[r2SCAN meta-GGA] Al6C3N2 (R-3m), point defect Se_N, 1 of 8 replaced (remark: doubtful): net spin magnetic moment per cell = 0.125 μB, maximum local spin moment = 0.004 μB